Crystal; Case; Method; Remark; Thermodynamically stable charge state at EF = E_VBM of monoclinic HfO2 [e]; q_stable (EF at CBM of m-HfO2) [e]
O vacancy with 2 added H atoms near the monoclinic HfO2(001)/amorphous SiO2 interface; a-SiO2 side of interface 1, d = 6.2 Å; HISS; "one site in one model; shallow levels aren't counted; the passivant doesn't stay bonded at the defect; includes a wider rearrangement of the stack"; 4; 0.00